With DFT (r2SCAN), we obtain for Zn2SiO5 in Imm2, no. 44 a closest O–O contact distance of 1.45 Å, a nearest-neighbour Si–O distance of 1.62 Å and a nearest-neighbour Zn–O distance of 1.93 Å.
Calculations on Ca2GeSe4 in Ama2, no. 40 with r²SCAN+rVV10 yield a ΔEf of -1.43 eV per atom.
With r²SCAN+U+rVV10, we obtain for CsMnFeCl6 in P312 a net spin moment of 0.00 μB/atom.
Calculations on Pt9Zn2Sb in P4/mmm, no. 123 with DFT (r2SCAN) yield a reflectance (λ = 450 nm) of 59 %, a reflectance (λ = 550 nm) of 67 %, a reflectance (λ = 633 nm) of 65 % and a reflectance (λ = 650 nm) of 64 %.
With r²SCAN shifted to the HSE06 gap + spin-orbit coupling, we obtain for HfH2Po in R3m, no. 160 a refractive index n (λ → ∞) of 4.58, an electronic dielectric constant of 20.9, a refractive index at 589 nm of 3.45, an optical anisotropy Δn in the long-wavelength limit of 0.552, a birefringence (λ = 589 nm) of 0.995 and a direct absorption onset at α = 1 μm⁻¹ of 0.68 eV.
With DFT (r2SCAN), we obtain for MnFe3P4 in Pm, no. 6 (remark: metallic, and in good metals electrons carry most of the heat) a Pugh's ratio B/G of 1.20, a longitudinal speed of sound of 7.33 km s⁻¹, a sound velocity vT (shear mode) of 4.60 km s⁻¹, an average acoustic velocity of 5.07 km s⁻¹, a ΘD of 668 K and a theoretical minimum κL of 1.8 W/m·K.
With DFT (r2SCAN), we obtain for WCr2Ga in P4/mmm, no. 123 an electronic density of states at the Fermi level N(EF) of 0.18 per eV per atom.
Calculations on Pd8Cu2Se in Immm with DFT (r2SCAN) yield an imaginary part of the dielectric constant due to interband transitions at 3 eV of 11 and an imaginary part of the dielectric constant due to interband transitions at 5 eV of 5.3.
Calculations on Y5In2O in Pnma, no. 62 with DFT (r2SCAN) yield a Js of 0.058 T and a spin polarisation P(EF) of 0.0 %.
Calculations on BaNiAl6 in P4/mmm, no. 123 with DFT (r2SCAN) yield a ΔEf of -0.31 eV per atom.
Calculations on Mg14ZrAl in Amm2 with DFT (r2SCAN) yield a ΔEf of 0.00 eV per atom.
Calculations on double perovskite cesium silver indium bromide with r²SCAN+rVV10 yield an average Cs Bader charge of 0.86 e, an average Ag Bader charge of 0.58 e, an average In Bader charge of 1.50 e and an average Br Bader charge of -0.63 e.